{"compound": "La3Al5O12 garnet", "method": "HSE06", "computed Eg (direct) [eV]": 5.20}
{"compound": "Mn2GeSi", "space_group": "P2_1", "method": "r²SCAN", "bulk modulus [GPa]": 142}
{"compound": "CaB2O4", "space_group": "Pbcn", "method": "r²SCAN", "G [GPa]": 41, "Young's modulus [GPa]": 106}
{"compound": "Mg6Ti9N16", "space_group": "R-3m", "method": "r²SCAN", "bulk modulus [GPa]": 207}
{"compound": "tetragonal dimanganese boride", "space_group": "I4/mcm", "method": "r²SCAN", "formation enthalpy [eV atom⁻¹]": -0.3, "experiment": "formation enthalpy = -91.6 kJ/mol, or -0.316 eV/atom (tetragonal, 298 K)"}
{"compound": "Ba12HgPt5O18", "space_group": "P-1", "method": "HSE06", "computed band gap [eV]": 1.2}
{"compound": "ZnZr2N3", "space_group": "R3m", "system": "neutral vacant N site, N-rich", "method": "r²SCAN", "formation energy [eV]": 2.4}
{"compound": "Na6HgTe3", "space_group": "I4/mmm", "method": "G0W0 with spin-orbit coupling", "computed band gap [eV]": 2.3}